With HSEsol, we obtain for Ag16Al7Ga8PrSe32 (P-4, tetragonal) (remark: 4f levels left out) a computed E_gap of 1.81 eV.
Calculations on NdO4Ta (P2_1/c, monoclinic) with HSE (remark: 4f levels left out) yield a computed E_gap of 5.33 eV.
With HSE, we obtain for Ag2Ba6Hf3Li4O24Sc6Sr6Te6 (F222, orthorhombic) a computed E_gap of 3.02 eV.
Calculations on Bi2CaS4 (R-3m, rhombohedral) with DD-RSH-CAM with spin-orbit coupling yield a computed E_gap of 1.31 eV.
With HSE06 with spin-orbit coupling, we obtain for Al3LiMgP4 (Pmn2_1, orthorhombic) a computed E_gap of 2.57 eV.
Calculations on K3OSb (P-1, triclinic) with HSE yield a computed E_gap of 1.51 eV.
Calculations on O2Sr (P3_121, trigonal) with HSE yield a computed E_gap of 5.40 eV.
Calculations on Mg2InAl3Te4Se4 (P2) with r²SCAN+rVV10 yield a computed E_gap of 2.03 eV.